Simulation summary

| Formula | Symmetry | Method | Hole mass (along b) [m_e] | Hole mass (at 6° from a) [m_e] | Hole mass (at 6° from the normal to the ab plane) [m_e] |
|---|---|---|---|---|---|
| RbLiSrCl4 | P21/m | r2SCAN+rVV10 | 0.55 | 14 | 38 |